DFT results

Compound, Space group, Case, Functional, Remark, Result
one Bi atom on a free-standing octahedral (1T) SnS₂ monolayer missing one S atom from the upper face and a nearest S atom from the lower face, -, -, RPBE on r²SCAN+rVV10 geometries, not checked against measurements, energy barrier for passing through the monolayer from the landing site 1.91 eV; barrier to cross the sheet from its most stable binding site 1.91 eV
low-density amorphous structure of InGaZnO₄ at 5.24 grams per cubic centimetre, -, "O atom (bonded to 1 In, 1 Ga and 2 Zn; 2.70 Å from the defect) at an O vacancy (charge +2; the missing O was bonded to 1 In, 1 Ga and 2 Zn; nearest metals In at 2.3 Å, Zn at 2.4 Å, Zn at 2.5 Å, Ga at 2.8 Å and Zn at 3.4 Å)", r²SCAN, such values missed their lab check; a learned potential made the glass, C_Q (e²qQ/h) of ¹⁷O 4.38 MHz; ηQ 0.69
amorphous Al₂O₃ film with Mo(110) top and bottom electrodes and 6.2 × 10¹⁴ cm⁻² of extra oxygen, -, O atom (bonded to 3 Al at 1.77 to 1.87 Å; 4.7 Å into the amorphous Al2O3 from the electrode's outer plane) in a stack, LAK ΔSCF on r²SCAN geometries, "atoms' shifts narrowly missed their lab check; one small model of the interface; the stack has a lower, rebuilt form; the shift's zero is unsure by a few tenths of an eV", O 1s binding energy shift relative to the average in amorphous Al₂O₃ at 3 to 5.5 Å from the metal 0.10 eV
isolated neutral Mn–Ta atom pair, -, "lowest electronic state found, relative to the separate atoms", scalar-relativistic PBE0, not checked against measurements, E_int at R = 0.7 Å 661.5 eV; E_int at R = 0.8 Å 365.6 eV; E_int at R = 0.9 Å 206.7 eV
reaction C5H6* → C5H5* + H* on the Mo(111) surface, -, -, optB88-vdW//rev-vdW-DF2, not checked against measurements, "surface reaction energy ΔE, each adsorbate in its own cell -0.69 eV"
wurtzite-phase Al₀.₇₅Sc₀.₂₅N(0001) layer between two tungsten (110) contacts held at the same potential, -, "8 cation planes thick, ordered alloy with zigzag chains of the rarer cation, bcc W strained to fit the film, abrupt single-domain model, at the interface that the polarization points toward", r²SCAN+rVV10, not checked against measurements; the electrode is strained by up to 6.7%, interface distance d from the film's terminal cations to the electrode's first atomic layer 2.64 Å; buckling of the first electrode layer 0.41 Å; Bader charge per unit area of the electrode half nearer the interface -4.21 e/nm²; average atoms-in-molecules (AIM) charge q(N) of the film's outermost nitrogen -2.25 e; greatest out-of-plane protrusion of the film's N atoms past its interfacial cation layer -0.23 Å
AlCl₃I(ads) → AlCl₃(ads) + I(ads) on Al-terminated θ-phase CuAl₂(001), -, -, harmonic transition-state theory on rev-vdW-DF2, this method missed its lab check on barriers, "log₁₀ of the forward rate constant kf (s⁻¹) at 200 °C 12.1; log₁₀ of the forward rate constant kf (s⁻¹) at 300 °C 12.1; log₁₀ of the forward rate constant kf (s⁻¹) at 400 °C 12.1; 300 °C reverse rate constant per site at unit coverages, log10(k/s⁻¹) 10.3"
(1̄11)-oriented monoclinic HfO₂ after surface hydroxylation (2.3 × 10¹⁴ terminal and 2.3 × 10¹⁴ bridging OH groups/cm²), -, "surface Hf atom (bonded to 6 O, and to O of the adsorbate; 1.6 Å below the adsorbate-free surface's top heavy atom; one of 2 alike) beside intact adsorbed SiPh(OMe)3, coverage 0.76 per nm²", PBEsol ΔSCF on r²SCAN+rVV10 geometries, "its lab check passed, but had no case like this; less sure for a transition metal in a compound", Hf 4f7/2 CLS relative to the substrate component 0.11 eV
gaseous GeH2(OMe2)⁺, -, "doublet, cation of: (dimethyl ether)dihydridogermanium", ωB97X-D3(BJ), -, ZPE correction 2.655 eV
an isolated pair of neutral Sc and Pd atoms, -, "lowest electronic state found, classical scattering by the repulsive part of the potential, Pd striking Sc at rest, by laboratory energy", scalar-relativistic r²SCAN, not checked against measurements, nuclear stopping cross section at 337 eV 533 eV Å²; nuclear stopping cross section at 1010 eV 1020 eV Å²; nuclear stopping cross section at 3367 eV 1900 eV Å²; nuclear stopping cross section at 10102 eV 2900 eV Å²
gaseous TiF4(py)⁺, -, "doublet, in loosely held pieces, cation of: tetrafluoro(pyridine)titanium", ωB97X-D3(BJ), -, ZPE correction 2.669 eV
isolated neutral N–Al atom pair, -, "lowest electronic state found, spin-unrestricted", scalar-relativistic r²SCAN, -, spin-squared expectation value ⟨S²⟩ at 0.3 Å 0.00; spin-squared expectation value ⟨S²⟩ at 0.35 Å 0.00; spin-squared expectation value ⟨S²⟩ at 0.4 Å 0.00; spin-squared expectation value ⟨S²⟩ at 0.45 Å 0.00; spin-squared expectation value ⟨S²⟩ at 0.5 Å 0.00; spin-squared expectation value ⟨S²⟩ at 0.6 Å 0.00
amorphous SiO₂ with a surface OH concentration of 4.1 per nm², -, "reaction O-H* + O-Zr(NEtMe)3* → (O)2Zr(NEtMe)2* + HNEtMe (later ligand exchange; following O-H* + Zr(NEtMe)4 → O-Zr(NEtMe)3* + HNEtMe; the grafted Zr is bonded to one O of the surface), 1.45 nm² cell", r²SCAN+rVV10, one patch of a glass that a learned potential made, Bader charge of the reacting O atom at the transition state -1.55 e; Bader charge of the reacting H atom at the transition state 0.57 e; Bader charge of the reacting Zr atom at the transition state 2.42 e; Bader charge of the reacting N atom at the transition state -1.26 e
"aqueous conversion of [Fe(C2H4O7P2)(H2O)4]²⁻ (octahedral, quintet, ligand bound by 2 phosphoryl O, protonated at alcohol O) to [Fe(C2H5O7P2)(OH)(H2O)]²⁻ (tetrahedral, quintet, ligand bound by 2 phosphoryl O, protonated at alcohol O and phosphoryl O)", -, "balanced by liquid water; ligand, in any protonation state: 1-hydroxyethane-1,1-diphosphonate", ωB97M-V/SMD//B3LYP-D4 with no outer waters, not checked against measurements, standard Gibbs energy difference (products − reactants) at 25 °C 5.5 kJ/mol
PbSnO₃ in its perovskite form, -, "stress-free, space group R3c, pseudocubic axes a ≤ b ≤ c, single domain at 0 K and fixed strain", r²SCAN+rVV10 with PBEsol's Born charges and ε∞, "not checked against measurements; the cell is polar, so this may be a frozen ferroelectric's response", "dielectric constant along c between fields of ±1 MV/cm 74.9; P_ind (1 MV/cm, c axis, stiffer polarity) 5.04 μC/cm2; electrostatic energy density stored under a c-axis field of 1 MV/cm in the stiffer sense 2.42 J/cm³; P(1 MV/cm) − P(0) along c in the softer sense 8.06 μC/cm2; c-axis energy storage density (ESD) at 1 MV/cm for the softer polarity 4.59 J/cm³"
a shorted capacitor of polar (Pca21) HfO2 (001) between N-ended ZrN(111) electrodes, -, "8 cation planes thick, rock-salt ZrN strained to fit the film, abrupt single-domain model, polarization counted from cubic fluorite, planes counted from the interface that the polarization points away from", r²SCAN+rVV10, not checked against measurements; the electrode is strained by up to 6.9%; an electrode reconstructed, plane-resolved DOS at E = EF in cation plane no. 1 6.9e-05 per eV per cation; plane-resolved DOS at E = EF in cation plane no. 2 4e-06 per eV per cation; plane-resolved DOS at E = EF in cation plane no. 3 2.6e-07 per eV per cation; plane-resolved DOS at E = EF in cation plane no. 4 2.2e-07 per eV per cation; plane-resolved DOS at E = EF in cation plane no. 5 2.3e-06 per eV per cation; plane-resolved DOS at E = EF in cation plane no. 6 2.8e-05 per eV per cation
amorphous indium gallium zinc oxide with an atomic ratio of In:Ga:Zn = 1:1:2, -, "O atom (bonded to 1 In and 2 Ga; 2.73 Å from the defect) at an O vacancy holding one H (charge +1; as H on metal; the missing O was bonded to 1 In, 1 Ga and 2 Zn; nearest metals Zn at 1.9 Å, Ga at 1.9 Å, In at 2.2 Å, Zn at 2.4 Å and In at 3.4 Å)", r²SCAN, "not checked against measurements; a learned potential made the glass; without the cell's charged background, about 0.2 eV higher per unit of positive charge; with the core hole its sign may differ", initial-state contribution to the O 1s binding energy shift from the average over O atoms in the defect-free film 0.63 eV; initial-state ΔBE(O 1s) vs. the same atom without the defect 0.29 eV
gas-phase reaction e + Si₂HCl₅ → SiHCl₂⁺ + SiCl₃ + 2e, -, parent molecule: pentachlorodisilane, r²SCAN-D4//ωB97X-D3(BJ), not checked against measurements, thermodynamic energy threshold E_thr at 0 K 10.91 eV
"vacancy-compensated Ba-doped Pca2₁ ZrO₂, Ba on 3.12% of cation sites and vacancies on 1.56% of O sites", -, "(001) film at +1% biaxial strain, one quasi-random Zr31BaO63 cell", GGA-PBEsol, not checked against measurements, "one third of the trace of the static dielectric tensor at fixed strain 28.0; out-of-plane static relative permittivity of the film, strain-clamped 29.5; mean optical dielectric constant 5.48; static dielectric constant for E ∥ a (long axis), clamped cell 24.1; low-frequency dielectric constant along [010], clamped cell 30.4; polar-axis (c) static dielectric constant, strain-clamped 29.5"
a free-standing (011) film of 8 cation layers cut from monoclinic (P21/c) Hf0.5Zr0.5O2, -, "Hf and Zr in alternate planes, at -1.5% biaxial strain, bare", r²SCAN+rVV10, not checked against measurements, "out-of-plane distance between metal-ion layers 7 and 8, numbered from the termination with the higher vacuum level 1.424 Å"
isolated neutral Be–Bi atom pair, -, "lowest electronic state found, relative to the separate atoms", scalar-relativistic MP2, "not checked against measurements; lacks spin-orbit coupling, which matters here", E_int at R = 1.4 Å 11.67 eV; E_int at R = 1.5 Å 7.648 eV; E_int at R = 1.6 Å 4.748 eV; E_int at R = 1.8 Å 1.472 eV; E_int at R = 2 Å 0.224 eV; E_int at R = 2.2 Å -0.463 eV
Br loss from TiCl₃Br⁺ to give TiCl₃⁺ in the gas phase, -, -, ωB97M-V//ωB97X-D3(BJ), not checked against measurements, energy change on dissociation at 0 K 1.26 eV
Zr₃O, R32, r2SCAN structure, LAK + Boltzmann transport with a constant mean free path, not checked against measurements, "[ρ(B) − ρ(0)]/ρ(0) (orbital, B ⊥ J, mean of three axes, Bλ = 100 T nm) 4.5 %; [ρ(B) − ρ(0)]/ρ(0) (orbital, B ⊥ J, mean of three axes, Bλ = 1000 T nm) 97 %; orbital Δρ/ρ (B ∥ I, three-axis average, Bℓ = 100 T nm) 2.0 %; orbital Δρ/ρ (B ∥ I, three-axis average, Bℓ = 1000 T nm) 33 %"
WF₂⁻ + F dissociation channel of electron attachment to an isolated WF₃ molecule, -, -, B2GP-PLYP-D3(BJ)//ωB97X-D3(BJ), not checked against measurements; a ground state's spin is unsure, thermodynamic energy threshold E_thr at 0 K 4.26 eV